DFT results

O interstitial defect in a low-density amorphous InGaZnO4 network (5.24 g cm⁻³), site forming a peroxide in charge state 0, one O bonded to Ga (1.86 Å) and In (2.18 Å), the other to Zn (2.02 Å) and In (2.18 Å)
functional: DFT-r2SCAN
remark: a learned potential made the glass; not checked against measurements, and a related check on crystals missed; a single hole may be bound too weakly; one site in one model
effective correlation energy U_eff: -0.39 eV

Si vacancy near the interface of SiO2 on the polar faces of 4H-SiC (model 4), SiO2 on carbon-face (000-1) 4H-SiC, site in the SiC 3.8 Å away from interface 2, with 4 nearest-neighbour C
functional: DFT-HSE06
remark: one site in one model; this method missed its lab check
U_eff (q = -2): 0.45 eV
U_eff (q = -3): 0.48 eV